gallium antimonide-I, Mg(Ga) defect, substitution level 1/16 by PBE => cell length a 6.225 Å, average distance from the dopant site to its 4 nearest neighbors 2.774 Å, relative variation of the volume per atom 0.678 %